Computed values

PET-MAD-S 1.6 (machine-learned potential) gives YSc4N5 (space group I4/m) (-1% biaxial strain in the (110) plane) a lowest zone-centre optic mode frequency (negative when imaginary) of 204.9 cm^-1.

rigid-ion Morse (force field) predicts that Cu2O (space group Pn-3m) (+1.6% biaxial strain in the (001) plane) has a lowest zone-centre optic mode frequency (negative when imaginary) of -51.39 cm^-1.

MACE-MPA-0+D3(BJ) (machine-learned potential) predicts that BaSc2SnO6 (space group R32) has a lowest zone-centre optic mode frequency (negative when imaginary) of -172.8 cm^-1.

LDA gives ScSiGeNbO8 (space group I-4m2) a lowest zone-centre optic mode frequency (negative when imaginary) of 104.2 cm^-1.

PBE gives lithium orthovanadate (Li3VO4) (space group Pmn2_1) ([010] axis strained uniaxially by -0.8%) a lowest zone-centre optic mode frequency (negative when imaginary) of 143.8 cm^-1, an ε∞ (isotropic average) of 3.185 and a mean long-wavelength refractive index of 1.784.

SevenNet-l3i5 (machine-learned potential) gives CaPb2TeO6 (space group Fm-3m) a lowest zone-centre optic mode frequency (negative when imaginary) of -183.8 cm^-1.

PBEsol predicts that a sheet of HfSTe has a lowest zone-centre optic mode frequency (negative when imaginary) of 92.94 cm^-1.

PBEsol predicts that YSc2InN4 (space group P4mm) ((001) in-plane biaxial strain of -1.5%) has a lowest zone-centre optic mode frequency (negative when imaginary) of 107.9 cm^-1.

revPBE gives B2 AuMg (space group Pm-3m) ([001] axis strained uniaxially by +3.6%) a lowest zone-centre optic mode frequency (negative when imaginary) of 177.0 cm^-1.

SevenNet-l3i5 (machine-learned potential) gives NiFe7N2 (space group P4/mmm) a lowest zone-centre optic mode frequency (negative when imaginary) of 25.03 cm^-1.

r²SCAN predicts that niobium phosphide (NbP) (space group I4_1md) ((001) in-plane biaxial strain of -0.5%) has a lowest zone-centre optic mode frequency (negative when imaginary) of 181.3 cm^-1.

vdW-DF-C09 predicts that a sheet of phosphorus (P) has a lowest zone-centre optic mode frequency (negative when imaginary) of 111.2 cm^-1.